- Mo$_{3}$GeSi$_{2}$ (P4/mmm): TM N(E) within ~0.2 eV of E$_{F}$ 1.060 states/eV per atom
- TiNbMo$_{4}$ (P$\bar{3}$m1): PBEsol N(E) within ~0.2 eV of E$_{F}$ 0.713 states/eV per atom, Voigt–Reuss–Hill shear modulus 80.62 GPa, isotropic Young's modulus in the Voigt–Reuss–Hill (VRH) scheme 216.9 GPa, c$_{11}$ 341.0 GPa, c$_{12}$ 163.7 GPa, c$_{13}$ 200.3 GPa
- Y$_{3}$Ru$_{2}$In (P4/mmm), (110) plane strained biaxially by -1%: r2SCAN N(E) within ~0.2 eV of E$_{F}$ 0.501 states/eV per atom, elastic strain energy 1.916 meV atom⁻¹, mean in-plane stress σ$_{∥}$ (positive = tensile) -1.442 GPa
- Li$_{2}$CuSn (F$\bar{4}$3m): WC N(E) within ~0.2 eV of E$_{F}$ 0.255 states/eV per atom, ⟨v$_{F}$⟩ 10.02 10⁵ m/s
- W2Mo2Al3Pt (Cmm2): LDA N(E) within ~0.2 eV of E$_{F}$ 0.642 states/eV per atom
- Hf$_{4}$In$_{2}$CO (P$\bar{3}$m1): r2SCAN+SOC N(E) within ~0.2 eV of E$_{F}$ 0.451 states/eV per atom
- CuHfP$_{2}$ (P4/nmm): PBEsol (remark: doubtful: the average over energy may be far from the value at the Fermi level itself, and can even change the other way) N(E) within ~0.2 eV of E$_{F}$ 0.305 states/eV per atom
- MgSrF2 (R-3m): AM05 N(E) within ~0.2 eV of E$_{F}$ 0.286 states/eV per atom, ⟨v$_{F}$⟩ 5.514 10⁵ m/s